First-principles data

| crystal | symmetry | case | theory | remark | result |
|---|---|---|---|---|---|
| Mn$_3$FeB$_4$ | No. 6 | platinum replacing iron, 1 in every 4 substituted | LDA | - | density of electronic states g(E) within roughly 0.4 eV on either side of the Fermi level 0.621 states/eV per atom; spin polarization P close to the Fermi level -7.05 %; net spin magnetisation per cell 24.76 μB; highest spin moment of any atom 1.738 μB |
| Al$_3$Ga$_3$NP$_3$As$_2$ | No. 6 | - | mTASK | - | hole effective mass (harmonic mean over directions) 0.297 m0 |
| PtNi$_2$Al$_3$ | No. 47 | - | r²SCAN+SOC | - | density of electronic states g(E) within roughly 0.4 eV on either side of the Fermi level 0.406 states/eV per atom |
| RbCu$_2$Br$_3$ | No. 63 | sulfur replacing bromine (4-fold site), 1 in every 12 substituted | PET-OMat-S (machine-learned potential) | - | substitution energy E$_{sub}$ 0.47 eV |
| CsRh$_2$As$_2$ | No. 139 | - | PET-OMat-S (machine-learned potential) | - | cell volume per atom 24.5 Å³ per atom |
| Nb$_2$Cr$_3$Si | No. 166 | - | r2SCAN | - | density of electronic states g(E) within roughly 0.4 eV on either side of the Fermi level 0.581 states/eV per atom |
| CoPt2Ni4 | P-1 | - | PBEsol | - | a-axis length 2.615 Å; b 4.428 Å; c lattice constant 7.572 Å; theoretical density 13.60 g/cm3; average nearest-neighbor distance ⟨d$_{NN}$⟩ 2.485 Å; average distance between Co and its 12 nearest neighbours 2.606 Å |
| Pd$_4$Au$_3$Sn$_2$ | No. 12 | (100) face, 8.4 Å thick film | HSE06 | - | WF 4.53 eV |
| Pb5Se2Te3 | Immm | (100) surface, 6.7 Å film | HISS | doubtful: the cells may differ in a second way, such as a distortion that only some of them made, so their differences needn't come from the stated change | E$_{vac}$ − E$_{CBM}$ 4.10 eV |
| ordered Ge$_{0.625}$Si$_{0.375}$ | No. 38 | gallium replacing germanium (site 3 of 4), 1 in every 20 substituted | HSE06 | doubtful: the cell isn't fully relaxed | calculated largest energy gap near the Fermi level 0.474 eV; calculated E$_{gap}$ (HOMO-LUMO) 0.000 eV |
| MnIrCoPb | No. 44 | - | MACE-MPA-0 (machine-learned potential) | - | compression modulus 177 GPa |
| RhPtPd$_4$ | - | slab model of the (001) surface, thickness ≈ 13 Å, indices referred to the ordered cell, Ag substituted for the outermost Pd | HSE12s | - | calculated band gap 0.00 eV |